First-principles data

Within DFT (PBEsol), ordered Mg₀.₄Zn₀.₆Te in Imm2, no. 44 is found to have a computed lowest direct band-gap energy E_dir of 1.552 eV.

Within DFT (PBEsol), In₄AlP₄Sb in R3m, no. 160 (on the lattice of In4AlAs4Sb) (remark: without LO-TO splitting) is found to have a highest-frequency Γ mode without LO–TO splitting of 381 cm^-1.

MoCl₆ in P3̄1m, no. 162 (at 1.5 GPa) was studied in PET-OMAD-S+D3(BJ) (machine-learned potential), where its average volume per atom equals 21 Å3/atom.

ordered TiS₀.₅Se₁.₅ in Pm, no. 6 (+1.5% uniaxial strain along [100]) was studied in rVV10, where its first-shell Se bond distance (max.) equals 2.605 Å and its average transverse strain equals -0.149 %.

Y₂Si₃ in Fdd2, no. 43 was studied in TM (remark: doubtful: it includes the strain energy of another functional's geometry), where its ΔE_f equals -0.8 eV atom⁻¹.

Within r2SCAN+SOC, MgCd₃S₂Se₂ in R3m, no. 160 (remark: doubtful: it includes the strain energy of another functional's geometry) is found to have a ΔE_f of -0.9 eV atom⁻¹.

InGa3P2Sb2 in Amm2 was studied in TASK, where its computed band gap E_g equals 0.5 eV.

Within DFT (PBEsol), CoFeSb in P4/nmm is found to have an average DOS within approximately ±0.2 eV of the Fermi level of 1.147 states/eV per atom, a DOS spin polarization near E_F of -39.03 %, a polycrystalline shear modulus in the Voigt-Reuss-Hill approximation of 53.16 GPa, a Young's modulus (Voigt–Reuss–Hill average) of 137.8 GPa, an elastic stiffness coefficient c11 of 143.8 GPa and an elastic stiffness coefficient c12 of 75.50 GPa.

Rb2AsF5 in I4mm was studied in DFT (r2SCAN) (remark: without LO-TO splitting), where its highest-frequency Γ mode without LO–TO splitting equals 611 cm^-1.

In3GaSe4 in R3m (-1.6% uniaxial strain along [11-20]) was studied in HSE06+D3(BJ), where its average volume per atom equals 27 Å3/atom.

AlSe2 in C2/m was studied in DD-r2SCANH, where its computed band gap E_g equals 1.6 eV.

Ba₂SrCaS₄ in Cmmm, no. 65 was studied in DFT (PBEsol) (remark: doubtful), where its conduction-band effective mass equals 0.42 m_0.

Within DFT (PBEsol), Cd₂SrS₃ in Immm, no. 71 (remark: without LO-TO splitting) is found to have a highest-frequency Γ mode without LO–TO splitting of 280 cm^-1.

W4S3Se5 in P3m1 (-2.4% biaxial strain in the (0001) plane) was studied in PET-OMAD-S+D3(BJ) (machine-learned potential), where its strain energy E_s equals 19.11 meV/atom and its mean in-plane stress σ_∥ (positive = tensile) equals -7.393 GPa.

MgYAgCu in F4̄3m, no. 216 was studied in PET-OMat-S (machine-learned potential), where its K_0 equals 65 GPa.

SnGe2Se6 in C2/c was studied in DFT (PBEsol), where its lowest Γ-point phonon frequency excluding acoustic modes (imaginary reported as negative) equals 33.22 cm^-1.